C26H17F2NO4 (space group P-1), at 4 GPa by HSE06+D3(BJ) (remark: doubtful: the cell isn't fully relaxed) → theoretical lowest direct bandgap 3.631 eV
UCoAl (space group P-62m), +1.5% biaxial strain in the (0001) plane by r²SCAN (remark: doubtful) → density of electronic states g(E) within roughly 0.2 eV on either side of the Fermi level 0.739 states/eV per atom, near-EF spin polarization 6.33 %
C10H4F2O2S (space group Pnma) by rVV10 → E_f -0.34 eV/atom
Cd3Sn2S3Te2 (space group R3m) by PET-OMAD-S (machine-learned potential) → lowest q = 0 optical phonon frequency ν_opt (minus sign if imaginary) 33.61 cm^-1
Mn2MoN (space group R3m) by r²SCAN → net magnetic moment μ 1.07 Bohr magnetons per atom
O (space group R-3m), at 1.5 GPa by rev-vdW-DF2 → electron effective mass 2.65 m0
Ca2TiBiSe6 (space group R-3) by r²SCAN (remark: doubtful: the average over energy may be far from the value at the Fermi level itself, and can even change the other way) → density of electronic states g(E) within roughly 0.2 eV on either side of the Fermi level 0.603 states/eV per atom
TiAu4 (space group I4/m) by r²SCAN → V/N 17.0 Å³/atom